Simulation summary

Task: estimate the r2SCAN+SOC result for Ti5Ga [Cmmm, No. 65].
Answer: ΔEf -0.2 eV atom⁻¹

Q: What does MACE-MPA-0 (machine-learned potential) give for CsKPdO2 [C2/m]?
A: The ΔEf is -1.0 eV atom⁻¹.

Task: estimate the r2SCAN result for Au5Li [P4/mmm, No. 123].
Answer: ΔEf -0.2 eV atom⁻¹

Task: estimate the MACE-MPA-0 (machine-learned potential) result for In2Ga2PSb3 [R3m, No. 160].
Answer: ΔEf -0.2 eV atom⁻¹